{"formula": "FePd9Ag2", "sg": "P4/mmm", "xc": "r²SCAN", "cell parameter a [Å]": 3.930, "cell length c [Å]": 11.73}
{"formula": "Rb2Cu2TiS4", "sg": "P4_2/mcm", "case": "vanadium substituting for Ti, 1 of 4 replaced", "xc": "r²SCAN", "cell parameter a [Å]": 5.585, "cell length c [Å]": 13.27, "⟨d_NN⟩ (dopant site, 4-fold coordination) [Å]": 2.242, "ΔV_atom/V_atom [%]": -0.385}
{"formula": "Nb2MoReSe8", "sg": "Pmm2", "case": "Fe substituting for Mo (FeMo), 1 of 4 replaced", "xc": "rVV10", "cell parameter a [Å]": 3.448, "lattice parameter b [Å]": 12.61, "cell length c [Å]": 5.972, "⟨d_NN⟩ (dopant site, 6-fold coordination) [Å]": 2.484, "ΔV_atom/V_atom [%]": -0.079}
{"formula": "SnSi5CGe5", "sg": "Pmm2", "xc": "r²SCAN", "cell parameter a [Å]": 3.823, "lattice parameter b [Å]": 3.848, "cell length c [Å]": 16.48}